Computed values

| Crystal | Symmetry | Method | Calculated band gap Eg [eV] | experiment |
|---|---|---|---|---|
| GaAgP2Se6 | No. 61 | DFT-HSE06 | 2.49 | band gap = 2.6 eV (α, orthorhombic) |
| orthorhombic perovskite HfCaS3 | - | DFT-HSE06 | 2.34 | - |
| Sr4Au3Zn | Pmm2 | DFT-r2SCAN | 0.00 | - |
| TaMn2Se6 | No. 12 | DFT-r2SCAN | 0.00 | - |
| wurtzite CdSe | - | G0W0 with spin-orbit coupling | 1.71 | band gap = 1.7 eV (hexagonal) |
| TeOF2 | No. 4 | G0W0 with spin-orbit coupling | 6.74 | - |
| AlIn4AgSe8 | No. 3 | r²SCAN+rVV10 | 0.65 | - |
| Gd2VO8As | No. 119 | DFT-HSE06 | 5.05 | - |
| Mg4NiIn8Sn3As16 | I-4m2 | DFT-HSE06 | 0.00 | - |
| Ag18Bi5RhSe18 | P1 | DFT-HSE06 | 0.30 | - |
| CeAsO3 | P21/c | DFT-HSE06 | 3.67 | - |
| orthorhombic ZrSrO3 | No. 62 | r²SCAN0 | 6.51 | - |
| VGaO3 | No. 2 | r²SCAN+U | 1.50 | - |
| BaN6 | No. 11 | DFT-HSE06 | 5.09 | - |
| Cu4Rh4(TeO4)(SO4)7 | Cm | DFT-HSE06 | 1.88 | - |
| CsPO3 | Pnma | DFT-HSE06 | 6.65 | - |
| MnSi35C36 | No. 156 | DFT-HSE06 | 0.00 | - |
| AlGa14CoO24 | No. 1 | DFT-HSE06 | 4.25 | - |
| ZrK4Te4 | No. 137 | DFT-HSE06 | 2.93 | - |
| Fe65Si63 | No. 221 | DFT-r2SCAN | 0.00 | - |
| Ag2MgGeTe4 | I-42m | evGW0 | 0.97 | - |
| tetragonal Zn3P2 | - | DFT-HSE06 | 1.21 | band gap = 1.5 eV (tetragonal, direct) |
| Zn2GeSiN4 | P21 | DFT-HSE06 | 4.20 | - |
| cubic SnBaO3 | - | DFT-HSE06 | 2.49 | band gap = 3.1 eV (perovskite) |
| ThIrPt2B | P4mm | DFT-r2SCAN | 0.00 | - |
| GdK3Br6 | No. 5 | DFT-HSE06 | 5.55 | - |
| Sr23Hf4TiO32 | Cmmm | r²SCAN0 | 3.00 | - |
| InSb3Se6 | No. 11 | HSE06+D3 | 0.63 | - |
| KSn3As3 | Pnma | DFT-HSE06 | 1.32 | - |
| HgCu2GeSe2S2 | No. 5 | DFT-HSE06 | 0.82 | - |
| Gd4C2I5 | No. 12 | r²SCAN+rVV10 | 0.00 | - |
| Sc2MgRh4Ge3 | P-4m2 | DFT-r2SCAN | 0.00 | - |